Computed values

DFT (PBEsol) run on CoPt2Ni4 [R3m, no. 160] finished: V/N = 12.1 A^3/atom
DFT (r2SCAN) run on LaYSi2 [Amm2] finished: V/N = 23.9 A^3/atom
DFT (r2SCAN) run on Ni7Si3 [C2/m, no. 12] finished: V/N = 10.6 A^3/atom
MACE-MPA-0 (machine-learned potential) run on Bi3SbSe6 [P21/m, no. 11] finished: V/N = 31.0 A^3/atom
SevenNet-0 (machine-learned potential) run on TaMo3Ru10Co2 [I4/mmm, no. 139] finished: V/N = 14.2 A^3/atom
PET-OMat-S (machine-learned potential) run on Zr2Co2Al [P4/mbm, no. 127] finished: V/N = 16.1 A^3/atom
PET-OMat-S (machine-learned potential) run on AuSnBi [P3m1, no. 156] finished: V/N = 27.5 A^3/atom
r2SCAN+rVV10 run on Cu2CrS4 [P-42m, no. 111] finished: V/N = 19.8 A^3/atom